{"compound": "CsSe3", "space_group": "Pbca, orthorhombic", "method": "a learned potential, on a structure that the potential relaxed and DFT didn't", "volume by a learned potential, on a structure that it relaxed and DFT didn't [Å³ per atom]": 36.46, "formation energy by a learned potential, on a structure that it relaxed and DFT didn't [eV per atom]": -0.600, "energy above rivals by a learned potential, on a structure that it relaxed and DFT didn't [meV per atom]": 47}
{"compound": "MoTc2Ga", "space_group": "P4_2/mmc, tetragonal", "method": "a learned potential, on a structure that the potential relaxed and DFT didn't", "volume by a learned potential, on a structure that it relaxed and DFT didn't [Å³ per atom]": 14.38, "formation energy by a learned potential, on a structure that it relaxed and DFT didn't [eV per atom]": -0.126, "energy above rivals by a learned potential, on a structure that it relaxed and DFT didn't [meV per atom]": 65}